Computed values

formula, space group, system, functional, valence band maximum below the vacuum level [eV]
Cu2HgGeSSe3, Cm, "(010) surface, 8.0 Å film", r2SCAN, 5.70
lanthanum yttrium copper oxide LaYCu2O4, P-3m1, "(11-20) surface plane, thickness t = 9.2 Å", r2SCAN, 3.61
magnesium tantalum nitride Mg2TaN3, C2/c, "(110) surface plane, thickness t = 9.9 Å", r2SCAN, 4.48
HfZr3S8, R-3m, "sheet, 1 layer", LDA, 6.37
titanium molybdenum sulfide TiMo2S6, Cm, "isolated sheet, 2 monolayers", MS-PBEl, 6.04
Mg2Zn3S2Te3, R3m, "(11-20) surface, 4.2 Å film", HSE06, 6.37
lithium vanadium fluoride LiVF6, C2/m, "(100) surface plane, thickness t = 11.3 Å", r2SCAN, 10.28
gallium aluminum nitride GaAlN2, Pna21, "(010) surface plane, thickness t = 9.4 Å", HSE06, 6.57